DFT results

| Formula | Space group | System | Method | Remark | Result |
|---|---|---|---|---|---|
| aluminum phosphide (AlP) | F-43m, #216 | antiphase domain boundary on (110), after sliding sideways from the ideal structure | DFT (r2SCAN) | not checked against measurements | fault energy 1168 mJ/m² |
| ZnSe | F-43m | intrinsic stacking fault on (111), with 10×10²⁰ free holes per cm³ | PBEsol on r²SCAN geometries | not checked against measurements | fault energy 20.3 mJ/m² |
| ZnTe | F-43m | intrinsic stacking fault on (111), with 2×10²⁰ free holes per cm³ | DFT (r2SCAN) | not checked against measurements | fault energy 22.6 mJ/m² |
| boron nitride (BN) | F-43m, #216 | antiphase domain boundary on (110), after sliding sideways from the ideal structure, with 2×10²⁰ free electrons per cm³ | LDA on r²SCAN geometries | not checked against measurements | fault energy 5982 mJ/m² |
| indium phosphide (InP) | F-43m, #216 | antiphase domain boundary on (110), after sliding sideways from the ideal structure, under 2% compressive biaxial strain in the plane | PBEsol on r²SCAN geometries | not checked against measurements | fault energy 409 mJ/m² |
| (111) intrinsic stacking fault in a random fcc Cu0.5Pt0.5 alloy | - | without segregation | RPBE on r²SCAN geometries | the same calculation in r2SCAN missed its lab check | fault energy 124 mJ/m² |
| Cu3Au | Pm-3m, #221 | coherent twin interface on the (111) plane | PBEsol on r²SCAN geometries | not checked against measurements | fault energy 36.0 mJ/m² |
| cadmium sulfide (CdS) | P63mc, #186 | (0001) I1 intrinsic stacking fault, under 2% tensile biaxial strain in the plane | PBEsol on r²SCAN geometries | not checked against measurements | fault energy 6.3 mJ/m² |
| gallium arsenide (GaAs) | P63mc, #186 | (0001) I1 intrinsic stacking fault | HSE06 on r²SCAN geometries | not checked against measurements | fault energy -24.8 mJ/m² |
| gallium phosphide (GaP) | F-43m, #216 | twin lamella with a thickness of 3d (d = interplanar spacing) on (111), both faces together | HSE06 on r²SCAN geometries | not checked against measurements | fault energy 35.1 mJ/m² |
| iridium (Ir) | Fm-3m, #225 | ISF lying in the (111) plane, under 2% compressive biaxial strain in the plane | DFT (r2SCAN) | not checked against measurements | fault energy 449 mJ/m² |
| silicon carbide (SiC) | F-43m, #216 | ISF lying in the (111) plane, with 10×10²⁰ free holes per cm³ | LDA on r²SCAN geometries | not checked against measurements | fault energy -8.4 mJ/m² |
| ruthenium (Ru) | P63/mmc, #194 | (0001) intrinsic stacking fault with ...ABABCACA... stacking, under 3% compressive strain along the plane's normal, counting the work against that constant stress | RPBE on r²SCAN geometries | not checked against measurements | fault energy 757 mJ/m² |
| InN | P63mc | I2 stacking fault on (0001), under 3% tensile strain along the plane's normal, counting the work against that constant stress | DFT (r2SCAN) | not checked against measurements | fault energy 61.3 mJ/m² |
| (111) intrinsic stacking fault in a random fcc Al0.917Ge0.083 alloy | - | without segregation | RPBE on r²SCAN geometries | the same calculation in r2SCAN missed its lab check | fault energy 87.3 mJ/m² |
| zirconium (Zr) | P63/mmc, #194 | cubic stacking inclusion, four layers thick, on (0001), both faces together | LDA on r²SCAN geometries | not checked against measurements | fault energy 294 mJ/m² |
| silver (Ag) | Fm-3m, #225 | ISF lying in the (111) plane, under 3% tensile strain along the plane's normal, counting the work against that constant stress | LDA on r²SCAN geometries | not checked against measurements | fault energy 20.5 mJ/m² |
| platinum (Pt) | Fm-3m, #225 | coherent twin interface on the (111) plane, under 3% compressive strain along the plane's normal, counting the work against that constant stress | LDA on r²SCAN geometries | not checked against measurements | fault energy 203 mJ/m² |
| trinickel silicide (Ni3Si) | Pm-3m, #221 | SESF on the (111) plane, with a shift of 1/3[-1-12] on each of two neighbouring planes | RPBE on r²SCAN geometries | the same calculation in r2SCAN missed its lab check | fault energy 398 mJ/m² |
| GaN | P63mc | I1 stacking fault on (0001), under 3% compressive strain along the plane's normal, counting the work against that constant stress | HSE06 on r²SCAN geometries | not checked against measurements | fault energy 45.0 mJ/m² |
| ZnS | F-43m | shifted antiphase boundary on (110), after sliding sideways from the ideal structure | PBEsol on r²SCAN geometries | not checked against measurements | fault energy 519 mJ/m² |
| palladium (Pd) | Fm-3m, #225 | ISF lying in the (111) plane, under 2% tensile biaxial strain in the plane | PBEsol on r²SCAN geometries | not checked against measurements | fault energy 184 mJ/m² |
| gold (Au) | Fm-3m, #225 | four-layer ABAB-stacked (hexagonal) inclusion on (111), both faces together | DFT (r2SCAN) | not checked against measurements | fault energy 64.0 mJ/m²; fault energy before relaxation 73.2 mJ/m² |
| osmium (Os) | P63/mmc, #194 | (0001) intrinsic stacking fault with ...ABABCACA... stacking, under 2% tensile biaxial strain in the plane | PBEsol on r²SCAN geometries | not checked against measurements | fault energy 879 mJ/m² |
| zinc (Zn) | P63/mmc, #194 | I3 stacking fault, also called T2, on the (0001) plane | RPBE on r²SCAN geometries | not checked against measurements | fault energy 76.5 mJ/m² |
| Pt3Ti | Pm-3m, #221 | antiphase domain boundary on (111), with a shift of 1/2[1-10] | RPBE on r²SCAN geometries | the same calculation in r2SCAN missed its lab check | fault energy 229 mJ/m² |
| tungsten (W) | Im-3m, #229 | coherent twin interface on the (112) plane, under 2% tensile biaxial strain in the plane | PBEsol on r²SCAN geometries | not checked against measurements | fault energy 783 mJ/m² |
| the intrinsic stacking fault on (111) in a random fcc Al0.917Ga0.083 alloy | - | without segregation | PBEsol on r²SCAN geometries | the same calculation in r2SCAN missed its lab check | fault energy 116 mJ/m² |
| vanadium (V) | Im-3m, #229 | coherent twin interface on the (112) plane, after sliding sideways from the ideal structure, under 3% compressive strain along the plane's normal, counting the work against that constant stress | PBEsol on r²SCAN geometries | not checked against measurements | fault energy 255 mJ/m² |
| beryllium oxide (BeO) | P63mc, #186 | extrinsic SF on (0001) | LDA on r²SCAN geometries | not checked against measurements | fault energy 101 mJ/m² |
| AlAs | F-43m | inclusion of four hexagonally stacked layers on (111), both faces together | HSE06 on r²SCAN geometries | not checked against measurements | fault energy 49.5 mJ/m² |
| carbon (C) | Fd-3m, #227 | ISF lying in the (111) plane, with 2×10²⁰ free electrons per cm³ | PBEsol on r²SCAN geometries | not checked against measurements | fault energy 258 mJ/m² |